{"compound": "beta-Ga₂O₃", "space_group": "C2/m", "system": "defect pair of Cl replacing O and Fe replacing Ga, spin-5/2 center with net charge +1 and roughly C1 symmetry, on the oxygen site surrounded by 3 Ga at 1.91 Å on average and the gallium site surrounded by 6 O at 2.00 Å on average", "method": "PBEsol on HSE06 geometries", "net spin on all the Cl atoms [electrons]": 0.08, "net spin on all the Fe atoms [electrons]": 4.01, "net spin on all the Ga atoms [electrons]": 0.06, "net spin on all the O atoms [electrons]": 0.85}
{"compound": "α-cristobalite SiO2(101) with 4.9 single silanols per nm²", "system": "reaction O-Zr(NMe2)3* + H2S → O-Zr(NMe2)2(SH)* + HNMe2 (co-reactant's ligand exchange; following O-H* + Zr(NMe2)4 → O-Zr(NMe2)3* + HNMe2; the grafted Zr is bonded to one O and one OH of the surface), 1.63 nm² cell", "method": "transition-state theory on HSE06-D3(BJ)//r2SCAN+rVV10", "remark": "r2SCAN+rVV10 missed its lab check on barriers; the products lie above the transition state; the starting surface has a lower form", "log10 of the rate constant of crossing the barrier in s⁻¹ (from the adsorbed state, 300 °C)": 9.9, "log10 of the rate constant of crossing the barrier in s⁻¹ (from the adsorbed state, 400 °C)": 10.2}
{"compound": "initially bare rutile SnO2(110), after replacing 7.0 O per nm² by S", "system": "lateral cell area of 1.29 nm²", "method": "r2SCAN+rVV10", "remark": "sensitive to the slab's thickness", "mean Bader charge (added S bonded to 3 Sn) [e]": -0.87, "mean S-Sn bond length (added S bonded to 3 Sn) [Å]": 2.537}
{"compound": "a-InGaZnO (In:Ga:Zn = 1:3:2)", "system": "Zn atom (bonded to 5 O; to 4 O without the defect; 3.82 Å from the defect) at an O vacancy (charge 0; the missing O was bonded to 3 Ga; nearest metals Ga at 1.6 Å, Ga at 2.5 Å, Zn at 2.6 Å, Ga at 2.6 Å and Ga at 3.3 Å)", "method": "HSE06 on r2SCAN geometries", "remark": "such values missed their lab check; a learned potential made the glass; the sign means little, as η is near 1", "quadrupole coupling C_Q of ⁶⁷Zn [MHz]": -16.6}
{"compound": "the Mo adatom on Si-terminated C11b MoSi2(101)", "system": "ideal cut, lowest-energy termination", "method": "DFT (r2SCAN)", "remark": "not checked against measurements; this ideal face wouldn't be stable in equilibrium", "Vineyard attempt frequency (along [010]) [THz]": 16, "magnitude of the saddle's imaginary frequency (along [010]) [THz]": 2.4}
{"compound": "gaseous Mn(OH)(CO)3", "system": "name: tricarbonyl(hydroxo)manganese", "method": "binary-encounter-Bethe (BEB) theory on G0W0 levels//ωB97X-D3(BJ)", "remark": "not checked against measurements", "electron-impact ionization rate coefficient (Maxwellian electrons, kT = 2 eV) [m³/s]": 3.5e-16, "electron-impact ionization rate coefficient (Maxwellian electrons, kT = 3 eV) [m³/s]": 2.5e-15, "electron-impact ionization rate coefficient (Maxwellian electrons, kT = 5 eV) [m³/s]": 1.6e-14, "electron-impact ionization rate coefficient (Maxwellian electrons, kT = 10 eV) [m³/s]": 8.6e-14}
{"compound": "reaction Hf(cyclo[CCHCHCHCH])Cl* → HfCl* + cyclo[CCHCHCHCH]* on Hf/N-terminated HfN(100)", "method": "rev-vdW-DF2", "remark": "this method missed its lab check; the saddle is mainly another motion than the bond's breaking", "activation barrier from the adsorbed reactant [eV]": 2.29}
{"compound": "bare Si(100), with buckled dimers (p(2×2))", "system": "Ti atom (bonded to 4 I, and to Si of the surface) of intact adsorbed TiI4, coverage 0.85 per nm²", "method": "r2SCAN on r2SCAN+rVV10 geometries", "remark": "at best metastable, as a reacted form is lower; less sure, as electrons probably drifted into a level that the hole pulls down", "Bader charge of Ti (with the core hole, counting its charge) [e]": 1.17, "local spin moment of Ti (with the core hole) [μB]": 0.79, "adsorbate's gain of Bader electrons with the core hole (which overstates the charge transfer)": 0.75}